Calculated properties

r2SCAN+rVV10 predicts that Ga4MnMgSe8 (#5) (absolute temperature 300 K) has a phonon frequency below which 50% of the heat is carried of 36 cm^-1 and a phonon frequency below which 90% of the heat is carried of 71 cm^-1.

HSE06 hybrid DFT gives Ba2NCl (#166) an ε∞ of 4.43, a n of 2.11, a birefringence magnitude of 0.138, a normal-incidence reflectance below the band gap of 0.127 and an optical polarizability of 13.9 Å³ per formula unit.